Simulation summary

r2SCAN+rVV10 run on Si(100)-(2×1), with one H on each dimer atom, reaction Si-H* + Al2Me6 → Si-Al2Me5* + CH4 (ligand exchange on a hydrogen-ended surface), 1.18 nm² cell (remark: its k-points omit Γ, so the gap may be too wide) finished: E_HOMO (slab, vs. vacuum, before reaction) = -5.26 eV, slab LUMO energy relative to vacuum before the reaction step = -3.56 eV, position of the slab's highest filled level on the vacuum scale following the reaction and release of any volatile product = -4.91 eV
optB88-vdW//rev-vdW-DF2 run on AlH(CH3)2 adsorbed on the Al-terminated (100) face of RuAl after preadsorption of 11.2 CO species per nm², cell cross-section 1.07 nm^2 (remark: the same calculation in rev-vdW-DF2 missed its lab check on clean surfaces; an adsorbed state may be short-lived; it binds differently on the clean surface) finished: change in adsorption energy relative to the clean surface (positive = weaker binding) = 1.54 eV